Bi2NiPd in P-3m1 by PBE (remark: without LO-TO splitting) → highest Γ-point phonon frequency 185 cm-1